{"compound": "Ti₃GaC₂ MAX phase", "system": "spin-orbit: if heavy", "method": "r2SCAN", "lowest principal value of ρe-ph at 300 K from r2SCAN with any correction for spin-orbit interaction [μΩ·cm]": 13.96, "ρ_max/ρ_min over directions (r2SCAN, SOC-corrected where applicable)": 5.18, "Ziman resistivity ρe-ph at T = 77 K (r²SCAN plus SOC correction, if any) [μΩ·cm]": 2.39, "relative increase in electron-phonon resistivity with temperature at 300 K in r²SCAN (spin-orbit correction included, if any) [% per K]": 0.414, "Drude momentum relaxation time of electrons at 300 K in r2SCAN, with any spin-orbit coupling correction included [fs]": 20.0, "Drude plasma energy at the r2SCAN level, with any correction for the spin-orbit interaction [eV]": 3.58}
{"compound": "Y₂CF", "space_group": "No. 166", "method": "r2SCAN", "density [g/cc]": 5.36, "decomposition energy (negative if stable) [meV per atom]": 120, "cohesive energy Ec [eV atom⁻¹]": 5.91, "total DOS at the Fermi energy [per eV per atom]": 0.45}
{"compound": "MnAlB", "space_group": "No. 63", "method": "Meep, on r²SCAN", "dense-line contrast of the mask [%]": 93.0, "mask's best-focus shift between two pitches [nm]": 8.2}
{"compound": "Y₃InC₂(1 3 0) surface", "space_group": "No. 63", "method": "r2SCAN", "electron work function [eV]": 3.2}
{"compound": "NiAs₂S₄", "space_group": "No. 14", "method": "HSE06+D3", "calculated band gap [eV]": 1.6}
{"compound": "Cs₂KNi₃O₆", "space_group": "No. 191", "method": "r²SCAN+U", "calculated lowest direct bandgap [eV]": 1.57}
{"compound": "CuZnSe2", "space_group": "P3m1", "method": "r²SCAN, from the optical spectrum", "ωp,intra [eV]": 2.67}
{"compound": "K₃NaMg₂Ge₂O₈", "space_group": "No. 29", "system": "temperature: 300", "method": "Boltzmann equation in r²SCAN+rVV10", "mean ratio of phonon line width to phonon frequency at 300 K (DFT-BTE, r2SCAN) [%]": 8.10}